Task: estimate the r2SCAN result for strontium monogermanide (SrGe) (Cmcm, No. 63).
Answer: first-neighbor distance r(Ge–Ge) 2.58 angstrom and nearest-neighbour Sr–Ge distance 3.29 angstrom

Task: estimate the r²SCAN+rVV10 result for C₁₃H₁₁Cl₂N₃O₃ (P2₁, No. 4).
Answer: nearest-neighbour H–O distance 0.97 angstrom, nearest-neighbour H–N distance 1.03 angstrom, nearest-neighbour C–H distance 1.08 angstrom, nearest-neighbour C–O distance 1.23 angstrom, nearest-neighbour C–N distance 1.29 angstrom and first-neighbor distance r(C–C) 1.38 angstrom

Task: estimate the r²SCAN+rVV10 result for C₂₄H₄₄Cu₂O₁₀ (P-1, No. 2).
Answer: nearest-neighbour H–C distance 1.09 angstrom, nearest-neighbour C–O distance 1.26 angstrom, first-neighbor distance r(C–C) 1.51 angstrom and nearest-neighbour Cu–O distance 1.96 angstrom

Q: What does r²SCAN+rVV10 give for BiInTe3 (P21/m)?
A: The nearest-neighbour In–Te distance is 2.71 angstrom and the nearest-neighbour Bi–Te distance is 3.06 angstrom.

Task: estimate the r2SCAN result for Rb₃ScV₂O₈ (P-3m1, No. 164).
Answer: nearest-neighbour V–O distance 1.65 angstrom, nearest-neighbour Sc–O distance 2.12 angstrom and nearest-neighbour Rb–O distance 2.74 angstrom

Q: What does r2SCAN give for MgIrZnSi (P-6m2, No. 187)?
A: The nearest-neighbour Ir–Si distance is 2.37 angstrom and the nearest-neighbour Mg–Zn distance is 2.71 angstrom.

Task: estimate the r2SCAN result for KAu₅ (P6/mmm, No. 191).
Answer: first-neighbor distance r(Au–Au) 2.79 angstrom and nearest-neighbour K–Au distance 3.31 angstrom

Task: estimate the r2SCAN result for Mg₃Pt₂Ga (Ibam, No. 72).
Answer: nearest-neighbour Pt–Ga distance 2.53 angstrom and nearest-neighbour Mg–Pt distance 2.68 angstrom

Task: estimate the r2SCAN result for Ca₃Pd₂Zn₉ (Immm, No. 71).
Answer: first-neighbor distance r(Zn–Zn) 2.54 angstrom, nearest-neighbour Pd–Zn distance 2.61 angstrom and nearest-neighbour Ca–Zn distance 3.00 angstrom

Task: estimate the r2SCAN result for Ba₂Au₆Si₃ (P-62m, No. 189).
Answer: nearest-neighbour Au–Si distance 2.49 angstrom and nearest-neighbour Ba–Au distance 3.23 angstrom

Q: What does r2SCAN give for RuOsTe₄ (P2/m, No. 10)?
A: The nearest-neighbour Os–Te distance is 2.64 angstrom and the nearest-neighbour Ru–Te distance is 2.64 angstrom.

Q: What does r²SCAN+rVV10 give for C₁₈H₁₀BF₂N₃ (P-1, No. 2)?
A: The nearest-neighbour C–H distance is 1.08 angstrom, the nearest-neighbour C–N distance is 1.16 angstrom, the first-neighbor distance r(C–C) is 1.37 angstrom and the nearest-neighbour B–F distance is 1.39 angstrom.